{"formula": "Ba2PtRhN2", "sg": "Pmmm", "xc": "DFT-r2SCAN", "lowest plasmon energy [eV]": 20.96, "width of the hyperbolic frequency range [eV]": 1.29}
{"formula": "La4Co3Ni", "sg": "Pmm2", "xc": "DFT-r2SCAN", "θ_CW [K]": 525}
{"formula": "tavorite LiFe(SO4)F", "sg": "P-1", "case": "at 300 K", "xc": "r2SCAN+U", "κ_lat (a axis) [W/m-K]": 2.5, "κ_L,b [W/m-K]": 2.6, "lattice part of the thermal conductivity along c [W/m-K]": 2.4}
{"formula": "P63/mmc WSe2(0001) on Pnma MgB4(100)", "xc": "r2SCAN+rVV10", "interfacial dipole energy [eV]": 0.29}
{"formula": "W2B on Ga2AsSb(001)", "xc": "r2SCAN with HSE06 band edges", "remark": "this method failed its lab check", "n-type SBH [eV]": 0.10, "p-type SBH [eV]": 0.31}
{"formula": "TaN/CdTe(110) metal-semiconductor junction", "xc": "DFT-r2SCAN", "areal energy density of the interface [J/m^2]": 0.44}
{"formula": "AuAlSe2", "sg": "P42/m", "case": "conduction electrons", "xc": "HSE06 + spin-orbit coupling", "Seebeck coefficient at 300 K and a carrier concentration of 1e+18 cm⁻³ [μV/K]": -556, "Seebeck coefficient at 300 K and a carrier concentration of 1e+19 cm⁻³ [μV/K]": -360, "Seebeck coefficient at 300 K and a carrier concentration of 1e+20 cm⁻³ [μV/K]": -179, "Seebeck coefficient at 300 K and a carrier concentration of 1e+21 cm⁻³ [μV/K]": -60}
{"formula": "La6Mg2CoIr", "sg": "I4/m", "xc": "DFT-r2SCAN", "elastic constant C66 [GPa]": 15.5}
{"formula": "Ag2MoI4O14", "sg": "C2/c", "case": "based on the r2SCAN crystal structure", "xc": "G0W0@r2SCAN, plus r2SCAN's shift by spin-orbit coupling", "computed band gap [eV]": 3.9}
{"formula": "VRhIrGa", "sg": "I-4m2", "xc": "r2SCAN + spin-orbit coupling", "orbital magnetic moment of iridium with spins along [1 −1 0] [μ_B]": 0.014}
{"formula": "MgPdPt2O6", "sg": "Cmmm", "case": "Pt_Pd, host decomposition products as atomic reservoirs", "xc": "r2SCAN with HSE06 band edges", "remark": "further charges may be stable", "E_form (E_F at midgap) [eV]": 0.01}
{"formula": "amorphous AlNbO4 deposited on monolayer WSe2", "xc": "DFT-r2SCAN", "remark": "a learned potential made the glass; this method failed its lab check", "ρ (insulator) [g/cm³]": 3.511, "gate dielectric optical permittivity ε_opt": 3.348}
{"formula": "Rb3CaCe3S8", "sg": "R-3m", "xc": "r2SCAN+rVV10", "electric field gradient (EFG) V_zz at rubidium nuclei [×10²¹ V/m²]": -5.10, "rubidium electric field gradient (EFG) asymmetry parameter": 0.69, "Rb quadrupolar coupling constant C_Q (absolute value) [MHz]": 16.5, "highest zero-field quadrupole resonance frequency of the Rb nuclei [MHz]": 8.86, "electric field gradient (EFG) V_zz at calcium nuclei [×10²¹ V/m²]": 1.31, "calcium electric field gradient (EFG) asymmetry parameter": 0.00}
{"formula": "vertical ZrNCl/PbI2 heterostructure of monolayers", "xc": "r2SCAN+rVV10 with HSE06 band edges", "conduction band discontinuity ΔE_c (positive if higher in ZrNCl) [eV]": -0.215}
{"formula": "BaBi2Ga2O7", "sg": "C2", "xc": "DFT-r2SCAN", "rms vibrational amplitude of Ga in the a direction at 298 K [Å]": 0.091, "rms vibrational amplitude of Ga in the b direction at 298 K [Å]": 0.093, "root-mean-square displacement of gallium along the c axis at 298 K [Å]": 0.113, "rms vibrational amplitude of O in the a direction at 298 K [Å]": 0.125, "rms vibrational amplitude of O in the b direction at 298 K [Å]": 0.123, "root-mean-square displacement of oxygen along the c axis at 298 K [Å]": 0.141}
{"formula": "Y6UO12", "sg": "R-3", "xc": "GW (G0W0@r2SCAN)", "computed minimum direct energy gap [eV]": 4.07, "computed fundamental gap including spin–orbit effects [eV]": 3.87, "computed SOC-corrected minimum direct gap [eV]": 3.91}
{"formula": "ScMnGa4", "sg": "Pmma", "xc": "DFT-r2SCAN", "net magnetic moment μ [Bohr magnetons per atom]": 0.0}
{"formula": "La2ScAu2", "sg": "P4/mbm", "xc": "DFT-r2SCAN", "electric field gradient (EFG) V_zz at gold nuclei [×10²¹ V/m²]": 34.2, "gold electric field gradient (EFG) asymmetry parameter": 0.90, "Au quadrupolar coupling constant C_Q (absolute value) [MHz]": 452, "highest zero-field quadrupole resonance frequency of the Au nuclei [MHz]": 255}
{"formula": "Ba2SrTe3", "sg": "P-3m1", "xc": "HSE06 + spin-orbit coupling", "thermopower S (undoped, a direction, 900 K) [μV/K]": -325, "Seebeck tensor component S_cc at 900 K without doping [μV/K]": -320}
{"formula": "Li(O2)4", "sg": "R-3m", "xc": "r2SCAN+rVV10", "computed energy gap for the semiconducting spin direction [eV]": 2.03}
{"formula": "Ir2Cu3", "sg": "R-3m", "case": "193Ir Mössbauer spectrum", "xc": "DFT-r2SCAN", "quadrupole splitting ΔE_Q of Ir [mm/s]": 0.69, "electric field gradient (EFG) V_zz at iridium nuclei [×10²¹ V/m²]": 4.48, "iridium electric field gradient (EFG) asymmetry parameter": 0.00}
{"formula": "Fe4Rh3Pt", "sg": "Pmma", "xc": "r2SCAN + spin-orbit coupling", "Pt orbital moment for magnetization along the b axis [μ_B]": 0.113, "μ_orb of Pt (spins ∥ a) [μ_B]": 0.116}
{"formula": "Co2Rh3Pt2", "sg": "Cmmm", "xc": "r2SCAN + spin-orbit coupling", "Co orbital moment for magnetization along the c axis [μ_B]": 0.065, "Pt orbital moment for magnetization along the c axis [μ_B]": 0.088, "Co orbital moment for magnetization along the b axis [μ_B]": 0.067, "Pt orbital moment for magnetization along the b axis [μ_B]": 0.073}
{"formula": "CaIr3Ge2", "sg": "P6/mmm", "xc": "DFT-r2SCAN", "electric field gradient (EFG) V_zz at iridium nuclei [×10²¹ V/m²]": 11.9, "iridium electric field gradient (EFG) asymmetry parameter": 0.13}
{"formula": "HgCrF6", "sg": "P-1", "xc": "r2SCAN+U", "computed minimum direct energy gap [eV]": 1.14, "computed fundamental gap including spin–orbit effects [eV]": 1.01}
{"formula": "a-P12Si27Ti61", "xc": "DFT-r2SCAN", "remark": "a learned potential made the glass", "Young's modulus of elasticity [GPa]": 143.929}
{"formula": "CrNi2B4", "sg": "Immm", "xc": "r2SCAN + spin-orbit coupling", "magnetic anisotropy energy density [MJ/m³]": 0.39, "magnetocrystalline anisotropy (MCA) [meV per magnetic atom]": 0.13}
{"formula": "FeNi", "sg": "Pmma", "xc": "r2SCAN + spin-orbit coupling", "Fe orbital moment for magnetization along the c axis [μ_B]": 0.059, "μ_orb of Fe (spins ∥ a) [μ_B]": 0.056}
{"formula": "KMn(CO3)F", "sg": "P-6c2", "xc": "r2SCAN + spin-orbit coupling", "Mn orbital moment for magnetization along the c axis [μ_B]": 0.001, "μ_orb of Mn (spins ∥ a) [μ_B]": 0.002}
{"formula": "Ta6VMn5", "sg": "Cmmm", "xc": "DFT-r2SCAN", "Curie temperature T_C [K]": 162, "magnon energy bandwidth [meV]": 206}
{"formula": "TaN(11-20) [P-62m]/Mg(0001) [P63/mmc]", "xc": "r2SCAN+rVV10", "ΔΦ (TaN relative to Mg) [eV]": 1.20}
{"formula": "amorphous Ba0.6Al0.4O1.2 on GaN", "xc": "r2SCAN with hybrid band edges", "remark": "a learned potential made the glass; this method missed its lab check", "hole barrier height [eV]": 0.209}